Simulation summary

S on As's site with added H near the interface of Al2O3 on As-terminated In0.5Ga0.5As(001), 4.0 Å into the In0.5Ga0.5As from interface 1, the upper As-terminated (001) face of In0.5Ga0.5As against Al2O3 by HISS (remark: one site in one model; shallow levels aren't counted; its depth differs with its charge) → lowest-energy charge state with the Fermi level at the In0.5Ga0.5As valence band edge 2 e, q (EF at In0.5Ga0.5As CBM) 0.00 e
In vacancy near the heterointerface of In0.5Ga0.5As grown pseudomorphically on InP(001), 5.1 Å into the In0.5Ga0.5As from interface 1, at a site bonded to 4 As by TASK (remark: one site in one model; shallow levels aren't counted; the defect moves or rebonds away from this site) → lowest-energy charge state with the Fermi level at the In0.5Ga0.5As valence band edge 1 e, q (EF at In0.5Ga0.5As CBM) -3 e